First-principles data

LDA on r2SCAN+rVV10 geometries gives an isolated slab with 8 metal-atom layers built from bulk P21/c HfO₂ in the (011) orientation (O → NH substitution, 1 per 37 Å² on each side) (remark: not checked against measurements) a surface formation energy (mean of both faces, relative to the crystal and free NH3 and H2O at 0 K) of 2.24 J m⁻², a formation energy relative to bulk monoclinic P21/c and gas-phase NH₃ and H₂O at 0 K of 651.7 meV per cation and an energy per O-to-NH exchange on the clean film by reaction with NH₃ and loss of H₂O (products minus reactants) of 0.951 eV.

r2SCAN on r2SCAN+rVV10 geometries predicts that intact adsorbed Hf(NEtMe)4 on a-SiO₂ with CH₃ bonded to surface Si at 4.1 groups/nm² (θ = 0.69 nm⁻²) (remark: one small patch, and a learned potential made the glass) has a vacuum-level shift upon adsorption (vs. the adsorbate-free surface) of 0.11 eV.

r2SCAN with half a core hole gives an O atom (neighbours Ga at 1.86 Å (which has 5 O), Ga at 1.87 Å (3 O), Zn at 1.95 Å (5 O); 3.23 Å from the defect) at an O vacancy (charge 0; the missing O was bonded to 1 In, 2 Ga and 1 Zn; nearest metals Ga at 1.5 Å, Zn at 1.7 Å, Ga at 2.4 Å, In at 2.5 Å and In at 3.5 Å) in a-InGaZnO₄ obtained at a quenching rate of 270 K ps⁻¹ (remark: such values missed their lab check; a learned potential made the glass) a change in oxygen K-edge X-ray absorption onset energy from that of the same atom without the defect of -0.60 eV and a shift in the center of gravity of the O K-edge absorption relative to the same atom without the defect of -0.06 eV.

r2SCAN+rVV10 gives Rh(111) + 4.0 H/nm² (adsorbed on the bare surface) (0.75 nm² surface cell) (remark: r2SCAN+rVV10's magnetism here may be an artefact) a back-bond scission count per cell of 0.0.

r²SCAN predicts that orthorhombic dinickel silicide (remark: not checked against measurements) has a G/A (ballistic) across (111) of 0.664 ×10¹⁵ S/m² and a ballistic conductance per area, mean over all planes of 0.654 ×10¹⁵ S/m².

PBEsol ΔSCF on HSE06 geometries predicts that a C atom (bonded to 4 Si at 1.86 to 1.90 Å; 3.1 Å from the defect's centre; 6.4 Å into the 4H-SiC from the interface at the Si face (0001) of 4H-SiC) at Si on C's site (charge 0; 6.4 Å into the 4H-SiC from the interface at the Si face (0001) of 4H-SiC) in a stack of 4H-SiC with SiO₂ films on its polar faces (remark: atoms' shifts narrowly missed their lab check; one small model of the interface) has a ΔEB(C 1s) relative to the mean EB inside the 4H-SiC without the defect of -0.03 eV, a C 1s ΔBE (initial-state part, ref. mean BE inside 4H-SiC without the defect) of 0.03 eV and a C 1s CLS, final-state part (ref. mean line inside defect-free 4H-SiC) of -0.06 eV.

DD-RSH-CAM predicts that N on Te's site in 2H-MoTe2 (P63/mmc) has a shortest N–Mo bond length, q = 0 of 1.97 angstrom, a N off-site displacement, q = 0 of 0.96 angstrom, a shortest N–Mo bond length, q = -1 of 1.97 angstrom and a N off-site displacement, q = -1 of 0.93 angstrom.

r2SCAN+rVV10 gives wurtzite-type AlN with calcium substituted on 12.5% and titanium on 12.5% of the cation sites (cell and ions relaxed to zero stress, single Al₃₆Ca₆Ti₆N₄₈ SQS cell) an effective coordination number of aluminum of 3.9, an average first-shell bond length of Al of 1.899 angstrom, an effective coordination number of titanium of 3.9, an average first-shell bond length of Ti of 1.930 angstrom, an effective coordination number of calcium of 4.0 and an average first-shell bond length of Ca of 2.257 angstrom.

PBEsol on r2SCAN geometries predicts that Fe migration by the vacancy mechanism in TiN (Fm-3m) (on Ti's site, paired with a vacancy of Ti) (remark: not checked against measurements; activation energies built on it missed their lab check) has a migration energy for three-dimensional diffusion of 3.11 eV and a highest transition-state energy among the impurity hops, referenced to the ground-state impurity–vacancy complex of 1.53 eV.

scalar-relativistic MP2 predicts that a pair of neutral N and Zn atoms in vacuum (spin-polarized (unrestricted), lowest state found) (remark: less sure, as one determinant describes the pair poorly; unlike r2SCAN's) has a number of spin-up minus spin-down electrons with the atoms 1.5 Å apart of 3 and a number of spin-up minus spin-down electrons with the atoms 1.6 Å apart of 3.

ωB97M-V//ωB97X-D3(BJ) predicts that the gas-phase dissociation HfCl4(NMe3)⁺ (in loosely held pieces) → HfCl3(NMe3)⁺ + Cl (remark: not checked against measurements) has a dissociation energy D_0 of 1.96 eV.

HSE06 on r2SCAN geometries predicts that β-Ga2O3 (C2/m) with Br on 5.56% of the O sites (3.2×10²¹ cm⁻³) (periodic array of neutral dopants, site beside 3 Ga (1 of them tetrahedral), at the undoped r2SCAN lattice, no spin-orbit coupling) (remark: not checked against measurements) has a calculated energy gap of the pure host crystal of 4.151 eV.

scalar-relativistic ωB97M-V predicts that a pair of neutral Nb and Bi atoms in vacuum (state: lowest found, energy reference: free atoms) (remark: not checked against measurements) has a V(r = 0.4 Å) of 7793.1 eV, a V(r = 0.45 Å) of 5454.6 eV, a V(r = 0.5 Å) of 3918.9 eV, a V(r = 0.6 Å) of 2173.9 eV, a V(r = 0.7 Å) of 1275.4 eV and a V(r = 0.8 Å) of 763.6 eV.

r2SCAN on HSE06 geometries gives a pair made of an interstitial oxygen atom and the silicon vacancy in 4H-carborundum (4H polytype, charge +1, spin 1/2, on the hexagonal site of Si, about Cs symmetry, nucleus: C with 4 Si at 1.88 to 1.89 Å, 2.89 Å from the atom with the most spin) (remark: a lower, rearranged state exists; in a test radical the isotropic part was over 25% off the all-electron value) an isotropic HFCC for ¹³C of 17.9 MHz and a b(¹³C) (where A∥ = a + 2b) of 4.63 MHz.

harmonic transition-state theory on optB88-vdW//rev-vdW-DF2 predicts that the reaction CH* → C* + H* on Si-terminated C49-TiSi2(021) (axes a < c < b) (remark: the same calculation in rev-vdW-DF2 missed its lab check on barriers) has a log10 k_fwd (s⁻¹) at 200 °C of -1.6, a log10 k_fwd (s⁻¹) at 300 °C of 1.0, a log10 k_fwd (s⁻¹) at 400 °C of 2.8 and a lg(k_rev/s⁻¹) at 300 °C, site-normalised, unit coverages of 1.6.

r²SCAN predicts that near-interfacial V_O in an amorphous Al₂O₃/In₃GaZn₂O₈ bilayer, both layers amorphous (interface 2, depth 2.8 Å into a-In₃GaZn₂O₈, CN(Ga) = 1, CN(In) = 1, CN(Zn) = 1) (remark: one site in one model; one charge is only metastable; the glass itself may hold the carrier; includes a wider rearrangement of the stack; not converged with the cell's size; a lower structure may be missing; the same calculation in HSE06 missed its lab check) has an ε(+2/0) − E_VBM, a-In₃GaZn₂O₈ of 1.75 eV.

ωB97M-V/C-PCM//B3LYP-D4 with no outer waters gives the aqueous-phase conversion of [TaO(OH)₄(H₂O)]⁻ to [Ta(O₂)(OH)₄(H₂O)]⁻ by H₂O₂ with release of H₂O (ligand, in any protonation state: peroxide) (remark: not checked against measurements, and ωB97M-V/SMD's mean absolute error on binding constants is 8.1 log units) a log K at 25 °C of 5.9.

r2SCAN+rVV10//rev-vdW-DF2 predicts that the reaction (Cp)* → cyclo[CCHCHCHCH]* + H* on Al/Co-terminated CoAl(110) (remark: not checked against measurements; the slab's lower magnetic state isn't used) has a reaction energy with each species adsorbed separately of 0.30 eV.

RPBE//PBE0-D3(BJ) predicts that the gas-phase reaction RhH(PF3)4 → Rh(PF3)4 + H (remark: not checked against measurements) has a reaction enthalpy ΔrH at T = 298 K of 279.7 kJ/mol.

optB88-vdW on rev-vdW-DF2 geometries predicts that an ordered monolayer of the thiol C4H10S (R-SH → RS* + H*, R = butyl, H* on a surface anion) on clean (001) surface of monoclinic WO₃ (grafting density 1.84 molecules/nm², 1 per simulation cell) (remark: this kind of calculation missed its lab check; such changes were mostly too negative; protons moved, so the layer isn't quite the equation's product) has a Φ_coated − Φ_uncoated (step in E_vac at zero band bending) of -1.34 eV.

transition-state theory on rev-vdW-DF2//r2SCAN+rVV10 predicts that the reaction Ru(EtCp)2 → C14H17Ru* + H* (by C-H scission; Ru(EtCp)2 = bis(ethylcyclopentadienyl)ruthenium) at a full inhibitor layer of diethyl disulfide (bound by Et2S2 → 2 C2H5S*; 2.5 per nm²) on Ru (0001), bare (1.57 nm² surface unit cell, gas-phase pressure of 10 Pa) (remark: not checked against measurements; an unconfirmed saddle; assumes that the H is carried off; the inhibitors move aside, over an unknown barrier; with estimated vibrations) has a log10(net TOF / s⁻¹) at 150 °C, without competing reactions of -4.0, a log10(net TOF / s⁻¹) at 250 °C, without competing reactions of -3.5 and a log10(net TOF / s⁻¹) at 350 °C, without competing reactions of -3.2.

RPBE//rev-vdW-DF2 gives an adlayer of dmbd on Ru/Si-terminated CsCl-type RuSi(110) (1.7 nm² cell, dmbd: 2,3-dimethylbutadiene) (remark: not checked against measurements; a forced packing, past saturation) a mean adsorption energy per adsorbate at 2.9 per nm² (negative values mean binding) of 1.02 eV and a mean adsorption energy per adsorbate at 4.1 per nm² (negative values mean binding) of 1.80 eV.

B2GP-PLYP-D3(BJ)//ωB97X-D3(BJ) gives the dissociative attachment process e + MnO₃ → O + MnO₂⁻ in the gas phase (remark: not checked against measurements; the double hybrid and the other functionals disagree) a thermochemical threshold Eth(0 K) of 3.96 eV.

r2SCAN+rVV10 gives the reaction [C11H19O2]* + Hf(NMe2)4 → NMe2* + [C11H19O2]Hf(NMe2)3* (Hf(NMe2)4 = tetrakis(dimethylamido)hafnium) at a full inhibitor layer of 2,2,6,6-tetramethyl-3,5-heptanedione (enol) (bound by Hthd → C11H19O2* + ½ H2; 1.3 per nm²) on bare Cu(111) (1.48 nm² cell) (remark: not checked against measurements; an unconfirmed saddle) an ETS − E(separated reactants) of -1.29 eV.